First-principles data

With DFT (r2SCAN), we obtain for Ac4Bi2O in I4/mmm, #139 a volume of 34.0 Å³ per atom.
With OFR2, we obtain for Ti2PbN in P63/mmc a volume of 14.9 Å³ per atom.
Calculations on Bi4PdO5(SO4)2 in P-4, #81 with DFT (r2SCAN) yield a volume of 16.3 Å³ per atom.
Calculations on Cs2KYH6 in Fm-3m, #225 with DFT (r2SCAN) yield a volume of 22.4 Å³ per atom.
Calculations on Sc4Ge3 in I-43d, #220 with DFT (r2SCAN) yield a volume of 20.1 Å³ per atom.
With DFT (r2SCAN), we obtain for Mg7Zn5O12 in P4/mmm, #123 a volume of 9.5 Å³ per atom.
Calculations on Ir2SnSi2 in I4/mmm, #139 with r2SCAN+rVV10 yield a volume of 16.5 Å³ per atom.
Calculations on ScMo2O6 in P21 with r2SCAN+U yield a volume of 11.6 Å³ per atom.